crystal, case, method, remark, "log10 of the net rate per site in s⁻¹ at 150 °C, ignoring competing reactions", "log10 of the net rate per site in s⁻¹ at 250 °C, ignoring competing reactions", "log10 of the net rate per site in s⁻¹ at 350 °C, ignoring competing reactions", "log10 of the net rate per site in s⁻¹ at 450 °C, ignoring competing reactions"
ruthenium (0001) surface with an ordered (2×2) oxygen adlayer in hcp hollows at 1/4 monolayer coverage, "reaction BuSH → SBu* + H* (by S-H scission, with the H going to the surface's O; BuSH = butanethiol), in-plane cell area 1.01 nm², pressure of the gas 10 Pa", transition-state theory on r²SCAN+rVV10, "this method missed its lab check on sticking probabilities; the product can fall back, so it assumes a further step that takes 1 s", 4.1, 3.6, 3.1, 1.7
α-cristobalite SiO2(101) with 4.9 Si-H per nm², "reaction Si-H* + HfCl4 → Si-Cl* + HfHCl3, 1.63 nm² cell, gas at 10 Pa", transition-state theory on HSE06-D3(BJ)//r²SCAN+rVV10, r2SCAN+rVV10 missed its lab check on sticking probabilities, -7.4, -6.1, -5.2, -4.5